Computed values

Formula; Symmetry; Case; Functional; Remark; Result
Ti2Co2Cu; P4/mbm; (100) surface, 6.7 Å film; DFT (r2SCAN); -; density of states within about 0.2 eV of the Fermi level 1.008 states/eV per atom
NiAu2In; I4/mmm; (100) surface, 6.1 Å film; DFT (PBEsol); -; density of states within about 0.2 eV of the Fermi level 0.603 states/eV per atom
La2NiGa6; Fm-3m; (111) surface, 15.3 Å film; r²SCAN+rVV10; -; density of states within about 0.2 eV of the Fermi level 0.364 states/eV per atom
LaAuN; P4/nmm; -; DFT (r2SCAN); -; density of states within about 0.2 eV of the Fermi level 0.272 states/eV per atom
Ba₄Au₃ (0001); R3̄m; 9.1 Å film; r²SCAN+rVV10; -; density of states within about 0.2 eV of the Fermi level 1.064 states/eV per atom
In₃GaP₂Sb₂; R3m; -; r²SCAN+D3(BJ)-ATM; -; density of states within about 0.2 eV of the Fermi level 0.023 states/eV per atom
PdNi₄; -; (110) slab, about 9 Å thick ({100} on the underlying cubic axes), with Pt for the outermost Pd; HISS; doubtful: the run may have ended in a false, metastable or unconverged electronic or spin state; "density of states within about 0.2 eV of the Fermi level 0.213 states/eV per atom; spin polarisation near the Fermi level 9.86 %; largest spin moment on one atom 1.000 μB"
TiTa₂NbC₄ (110); P4mm; 6.6 Å film; DFT (PBEsol); doubtful; density of states within about 0.2 eV of the Fermi level 0.267 states/eV per atom
Mo2VSe6; Cm; -; BEEF-vdW; -; "density of states within about 0.2 eV of the Fermi level 0.359 states/eV per atom; spin polarisation near the Fermi level -11.90 %; largest spin moment on one atom 0.565 μB"
V8Au; I4/mmm; (110) surface, 18.8 Å film; HISS; -; density of states within about 0.2 eV of the Fermi level 0.702 states/eV per atom
TaAs₂; -; (101) slab, about 10 Å thick, with Si for the outermost As; hybrid DFT (HSE06); -; density of states within about 0.2 eV of the Fermi level 0.345 states/eV per atom
D024 ZrPt3; P63/mmc; (0001) surface, 6.9 Å film; DFT (r2SCAN); -; density of states within about 0.2 eV of the Fermi level 0.588 states/eV per atom